crystal  system  theory  remark  result
H2O2 adsorbed on a free monolayer of h-BN  coverage 0.74 per nm², intact  r2SCAN+rVV10  not checked against measurements  adsorption energy E_ads (negative = exothermic) -0.23 eV
SiMe3(OH) adsorbed on hydroxylated monoclinic ZrO2(-111), with 4.5 bridging OH per nm²  coverage 0.75 per nm², intact  RPBE-D3//r2SCAN+rVV10  not checked against measurements; at best metastable, as a reacted form is lower in r2SCAN+rVV10; a bond of the surface opens  adsorption energy E_ads (negative = exothermic) -1.29 eV
CH3CH2OH adsorbed on Ru(0001) precovered with 1.3 PhEt per nm²  1.59 nm² cell, PhEt: ethylbenzene  optB88-vdW//rev-vdW-DF2  the same calculation in rev-vdW-DF2 missed its lab check on clean surfaces  E_ads (negative if bound) -0.79 eV
atomic Cl adsorbed on amorphous SiO2 with 4.1 Si-CH3 per nm²  coverage 0.69 per nm²  rev-vdW-DF2//r2SCAN+rVV10  not checked against measurements; one small patch, and a learned potential made the glass; at best metastable, as a reacted form is lower in r2SCAN+rVV10  adsorption energy E_ads (negative = exothermic) -0.47 eV; adsorption energy E_ads, with ½ E(Cl2) as the adsorbate reference 0.95 eV